First-principles data

r²SCAN ΔSCF on r²SCAN+rVV10 geometries gives a surface As atom (bonded to 3 Ga; level with the surface's top heavy atom; one of 6 alike) of clean GaAs(110) a ΔE$_B$(As 3d5/2) relative to the substrate line of -0.21 eV, an As 3d5/2 CLS in the initial-state approximation, relative to the substrate peak of -0.33 eV and an As 3d5/2 core-level shift from the substrate line (final-state part only) of 0.12 eV.
RPBE ΔSCF on r²SCAN+rVV10 geometries gives an As atom (in AsH2; bonded to 2 H, and to Si and Ti of the surface) of reacted AsH3 (split into AsH2 (on Si and Ti) and H (on Si and Ti)) on bare C54-TiSi2(001) (coverage 0.64 per nm²) (remark: not checked against measurements; the thin slab distorts; the surface is metastable, as it has a lower form; other products may be lower) a ΔBE(As 3d5/2) vs. As bonded to 3 H in gas-phase AsH$_3$, after adding the work function Φ of the adsorbate-free surface of -3.44 eV.